Computed values

amorphous InGaZnO4 (cooled at 270 K/ps), Ga atom (bonded to 5 O; 3.72 Å from the defect) at interstitial H (charge -1; as H on metal; nearest metals Zn at 1.7 Å, In at 1.9 Å, Zn at 2.6 Å, Ga at 2.8 Å and Ga at 3.0 Å) by r2SCAN (remark: such values missed their lab check; a learned potential made the glass; usually not the lowest form at this charge) → quadrupole interaction constant C_Q of the ⁷¹Ga nucleus -10.2 MHz, asymmetry parameter of the nuclear quadrupole interaction 0.58